Calculated properties

According to r²SCAN+rVV10, an upper bound, B3 zinc oxide has a depth of the polar well of 0.0 meV per atom and a barrier to reversing the polarisation of 0.0 meV per atom.

At the r²SCAN, an upper bound level, BiCdO₃ (R3) shows a depth of the polar well of 53.4 meV per atom.

According to r²SCAN+rVV10, an upper bound, O₂₄Sc₇V₉ (P1) has a depth of the polar well of 135.7 meV per atom.

At the r²SCAN+rVV10, an upper bound level, GaO₃Sc (Pna2₁) shows a depth of the polar well of 93.7 meV per atom and a barrier to reversing the polarisation of 188.4 meV per atom.

At the r²SCAN, an upper bound level, stannite CuGaS₄Zn₂ shows a depth of the polar well of 0.0 meV per atom and a barrier to reversing the polarisation of 0.0 meV per atom.

At the r²SCAN+rVV10, an upper bound level, sphalerite zinc telluride shows a depth of the polar well of 0.0 meV per atom and a barrier to reversing the polarisation of 0.0 meV per atom.